First-principles data

DFT (PBEsol) run on Al₃GaIn₂N₆ [Cm, no. 8], +4.5% shear, axes [100] and [010] finished: conduction-band effective mass = 0.20 m_e
DFT-LDA run on cubic O₂Ti [Fm3̄m, no. 225] finished: conduction-band effective mass = 0.63 m_e [expt.: O2Ti (anatase, I41/amd): electron mass = 1 m_e (approximate)]